Simulation summary

At the r²SCAN+rVV10 level, Pm-3m ScRh3(111) on R-3m Sb(0001), fit 2 shows a work of separation of 2.35 J m-2, a shortest film–substrate distance of 2.55 angstrom and a V_CPD of 0.0105 eV.